First-principles data

With PET-OMat-S (machine-learned potential), we obtain for ScBi2FeO6 (space group R3) (remark: without LO-TO splitting) a highest-frequency Γ mode without LO–TO splitting of 632 cm-1. With PET-MAD-S 1.6 (machine-learned potential), we obtain for Al2TiO5 (aluminium titanate) (space group Cmc2_1) (+3% uniaxial strain parallel to [010]) a volume per atom of 10 Å^3/atom. With DFT-PBEsol, we obtain for HfGeSi2O8 (space group I-4m2) (-1% biaxial strain parallel to (110)) a volume per atom of 10 Å^3/atom. Calculations on Cs2AgCuO2 (space group C2/m) with DFT (r2SCAN) yield an E_form of -1.0 eV per atom. Calculations on InAl2Sb3 (space group P3m1) (+1% uniaxial strain parallel to [0001]) with PBE+D3 yield a strain-induced change in total energy of 0.838 meV atom⁻¹ and a stress along the uniaxial loading direction (positive for tension) of 0.846 GPa. Calculations on ZrTiNi2Si4 (space group Pm) (+1.5% biaxial strain parallel to (010)) with PET-OMat-S (machine-learned potential) yield a strain-induced change in total energy of 4.017 meV atom⁻¹ and a mean in-plane stress σ∥ (positive = tensile) of 3.021 GPa. With DFT (r2SCAN), we obtain for LaPd2As2 (space group P4/mmm) a volume per atom of 20 Å^3/atom. Calculations on ordered TiSe0.5S0.5 (space group Imm2) (+1.5% biaxial strain parallel to (100)) with DFT-PBEsol yield an avg. Fermi velocity vF of 2.224 10⁵ m/s. With DFT-PBEsol, we obtain for CuIn4 (space group I4/mmm) a D(E) averaged from about 0.2 eV below to about 0.2 eV above EF of 0.443 states/eV per atom. With SevenNet-0 (machine-learned potential), we obtain for MnFePd (space group P3m1) (remark: not the ground state) a volume per atom of 13 Å^3/atom. Calculations on Sr2Hg2CTe (space group P-6) (pressurized to 0.5 GPa) with PBE+D4 yield a volume per atom of 26 Å^3/atom. Calculations on a sheet of TiSn2S3Se3 with DFT (r2SCAN) yield a cell parameter a of 6.423 angstrom, a mean nearest-neighbour (NN) spacing of 2.532 angstrom and a vertical distance between the top and bottom atoms of 2.944 angstrom. With PET-OMat-S (machine-learned potential), we obtain for Ba2HgCdO4 (space group P4/mmm) (remark: without LO-TO splitting) a highest-frequency Γ mode without LO–TO splitting of 584 cm-1. Calculations on Cu2CdSnO4 (space group P312) (+1% biaxial strain parallel to (10-10)) with DFT (LDA) yield a computed band gap of 0.0 eV. With DFT (LDA), we obtain for Sn2PtS6 (space group P-3m1) a directional harmonic mean hole mass ⟨1/mh*⟩⁻¹ of 1.802 m_e. With HSE03, we obtain for CaSO4 (calcium sulphate) (space group Pmn2_1) a computed band gap of 7.6 eV. With r2SCAN+D3(BJ), we obtain for Ga2Al2GeO8 (space group C2/m) (pressurized to 6 GPa) a computed band gap of 4.0 eV. With SevenNet-l3i5 (machine-learned potential), we obtain for Pb2YTaS6 (space group C2/m) a VRH shear modulus G of 19.51 GPa, a modulus of elasticity (Hill average) of 53.08 GPa, a Poisson's ratio (Hill) of 0.360, a longitudinal wave speed cL in a polycrystal of 3.898 km s⁻¹, a transverse sound velocity vt of the polycrystalline aggregate of 1.821 km s⁻¹ and a Debye temperature (elastic) of 209.5 K. Calculations on Mn2PtGa (space group Pmmm) with DFT (LDA) yield a D(E) averaged from about 0.4 eV below to about 0.4 eV above EF of 0.897 states/eV per atom and a maximum spin magnetic moment on a single atom of 2.758 Bohr magnetons. Calculations on PtRhCu2 (space group R3m) with DFT-PBEsol yield an E_form of 0.0 eV per atom. Calculations on ordered In0.5Ga1.5O3 (space group Cm) with MACE-MPA-0 (machine-learned potential) yield a lowest optical-branch frequency at the BZ center (negative for an imaginary mode) of 66.85 cm-1. Calculations on Rb3TiF7 (space group P4/mbm) (-1.5% uniaxial strain parallel to [100]) with PBE+U yield a computed direct gap Eg,dir of 3.328 eV. With PET-MAD-S 1.6 (machine-learned potential), we obtain for IrPdSi2 (space group Pmn2_1) (-1.5% biaxial strain parallel to (001)) a volume per atom of 14 Å^3/atom. With DFT-PBE, we obtain for an isolated sheet of SnSe (tin(II) selenide) (+1.5% equibiaxial in-plane strain) a CBM depth below vacuum of 3.6 eV. With DFT-PBEsol, we obtain for CaAl2 (space group I4/mmm) (lattice fixed to that of CaCd2) an avg. Fermi velocity vF of 8.429 10⁵ m/s. Calculations on ordered SnSe0.5S1.5 (space group R-3m) with DFT (r2SCAN) yield a cell parameter a of 7.522 angstrom, a c of 18.02 angstrom, a mass density of 4.654 g/cc and a mean nearest-neighbour (NN) spacing of 2.603 angstrom. Calculations on a sheet of WSSe (+2% biaxial strain in its plane) with hybrid DFT (HSE06) (remark: doubtful: the step to a band edge, which was taken from another method's bands, may not hold here) yield a CBM depth below vacuum of 4.1 eV. With PBE+D3(BJ), we obtain for ZrPtS2Se2 (space group C2/m) an E_form of -0.9 eV per atom. Calculations on CuZnO2 (space group P-4m2) (pressurized to 4 GPa) with DFT-PBEsol yield a D(E) averaged from about 0.2 eV below to about 0.2 eV above EF of 0.862 states/eV per atom and an avg. Fermi velocity vF of 1.715 10⁵ m/s. Calculations on Na4SbTaAs4 (space group I222) with DFT-PBE yield an E_form of -0.3 eV per atom. With PET-OMat-S (machine-learned potential), we obtain for Hf3VO8 (space group Pmmm) a lowest optical-branch frequency at the BZ center (negative for an imaginary mode) of -212.5 cm-1. Calculations on KNiPS4 (space group P42/mnm) (+1% biaxial strain in the (001) plane) with DFT (r2SCAN) yield a computed direct gap Eg,dir of 1.206 eV.